Compound & Symmetry & System & Functional & Remark & Result \\
\hline
AgCuSn & F$\bar{4}$3m & - & DFT (PBE) & - & density of states N(E) averaged over approximately E$_F$ ± 0.2 eV 0.368 states/eV per atom; mean carrier speed at the Fermi energy 11.27 10⁵ m/s \\
La$_2$C & R$\bar{3}$m & - & DFT (PBE) & - & density of states N(E) averaged over approximately E$_F$ ± 0.2 eV 0.743 states/eV per atom; mean carrier speed at the Fermi energy 3.790 10⁵ m/s \\
B2 CaCd & Pm-3m & - & r2SCAN meta-GGA & - & density of states N(E) averaged over approximately E$_F$ ± 0.2 eV 0.654 states/eV per atom; arithmetic mean of the Voigt and Reuss shear moduli 21.25 GPa; Hill-averaged Young's modulus 52.85 GPa; stiffness matrix element C11 49.98 GPa; stiffness matrix element C12 26.49 GPa; stiffness matrix element C44 31.60 GPa \\
WNb & Pm$\bar{3}$m & fixed WMo cell & DFT-LDA & - & density of states N(E) averaged over approximately E$_F$ ± 0.2 eV 0.490 states/eV per atom; mean carrier speed at the Fermi energy 9.721 10⁵ m/s \\
hcp Mg & P63/mmc & at 2 GPa & DFT-LDA & doubtful & density of states N(E) averaged over approximately E$_F$ ± 0.2 eV 0.342 states/eV per atom \\
hafnium disilicide & Fddd & - & DFT (PBE) & - & density of states N(E) averaged over approximately E$_F$ ± 0.2 eV 0.305 states/eV per atom \\
D022 vanadium trialuminide & - & [110] axis strained uniaxially by +3% & DFT-LDA & doubtful & density of states N(E) averaged over approximately E$_F$ ± 0.2 eV 0.204 states/eV per atom \\
CsCl-type TiOs & - & - & DFT-LDA & - & density of states N(E) averaged over approximately E$_F$ ± 0.2 eV 0.219 states/eV per atom; Drude plasma energy ħω_p averaged over directions 4.927 eV; direction-averaged resistivity scaling figure of merit (ρ$_{0λ}$) 16.65 10⁻¹⁶ Ω m² \\
NbMoCSi & P3m1 & - & DFT (PBE) & - & density of states N(E) averaged over approximately E$_F$ ± 0.2 eV 0.699 states/eV per atom; mean carrier speed at the Fermi energy 2.732 10⁵ m/s \\
Pt2In3 & P-3m1 & - & r2SCAN meta-GGA & - & density of states N(E) averaged over approximately E$_F$ ± 0.2 eV 0.215 states/eV per atom; Drude plasma energy ħω_p averaged over directions 5.394 eV; Drude plasma frequency for light polarized in the basal plane 5.897 eV; ω$_p$ ∥ c 4.209 eV; direction-averaged resistivity scaling figure of merit (ρ$_{0λ}$) 18.56 10⁻¹⁶ Ω m²; ρ$_{0λ}$ within the basal plane 15.76 10⁻¹⁶ Ω m² \\
beta-LiAg & Pm$\bar{3}$m & - & DFT (PBEsol) & - & density of states N(E) averaged over approximately E$_F$ ± 0.2 eV 0.294 states/eV per atom; mean carrier speed at the Fermi energy 9.078 10⁵ m/s; Drude plasma energy ħω_p averaged over directions 7.677 eV; direction-averaged resistivity scaling figure of merit (ρ$_{0λ}$) 9.424 10⁻¹⁶ Ω m² \\
Ti$_3$AlB & Pm$\bar{3}$m & - & TPSS & - & density of states N(E) averaged over approximately E$_F$ ± 0.2 eV 0.591 states/eV per atom \\